Calculated properties

formula; space group; method; remark; energy of mixing ΔE_mix (reference states: PtPd4InGe and PtPd4MgGe, both in space group P4/mmm) [meV/atom]
InMgPd8Pt2Ge2; No. 139; LDA; doubtful: it includes the strain energy of another functional's geometry; -1.761